Simulation summary

We ran r²SCAN+rVV10 with HSE06 band edges on the SbI3(0001)/MgBr2(0001) heterojunction and found that its hole barrier from SbI3 into MgBr2 is 1.67 eV and its electron barrier from MgBr2 into SbI3 is -1.60 eV.

When AlN(11-20) covered by Rh2P(110) is calculated with r²SCAN+rVV10 (remark: this method failed a lab check: work of separation), the W_sep is 2.00 J/m².

When WS2(0001) covered by Sb2Te3(0001) is calculated with r²SCAN+rVV10, the W_sep is 0.277 J/m², the shortest interatomic distance across the interface is 3.48 angstrom and the interfacial dipole energy is -0.0750 eV.

When a GaSb0.4375As0.5625/In0.0625Al0.875Ga0.0625As heterostructure (substrate: AlAs0.75Sb0.25(001)) is calculated with HSE06 with spin–orbit coupling, the electron barrier from GaSb0.4375As0.5625 into In0.0625Al0.875Ga0.0625As is 0.136 eV, the hole barrier from GaSb0.4375As0.5625 into In0.0625Al0.875Ga0.0625As is 0.878 eV, the calculated band gap of GaSb0.4375As0.5625 is 0.796 eV and the calculated band gap of In0.0625Al0.875Ga0.0625As is 1.81 eV.

When Ir2P(100) covered by VN(100) is calculated with r²SCAN+rVV10, the W_sep is 3.71 J/m², the shortest interatomic distance across the interface is 2.36 angstrom and the contact potential difference is -1.36 eV.

When P-3m1 MgCl2(0001) on Pnma SnSe(100), fit 2 is calculated with r²SCAN+rVV10, the W_sep is 0.231 J/m², the shortest interatomic distance across the interface is 3.64 angstrom and the interfacial dipole energy is -0.163 eV.

When hexagonal BN(0001) covered by AuSn4(001) is calculated with r²SCAN+rVV10 (remark: this method failed a lab check: work of separation), the W_sep is 0.263 J/m².

We ran r²SCAN+rVV10 with HSE06 band edges on Fm-3m TaC(100) on F-43m SiC(110) (remark: this method failed a lab check: a barrier's change between two metals on one substrate) and found that its n-type Schottky barrier is 0.483 eV and its p-type Schottky barrier is 1.74 eV.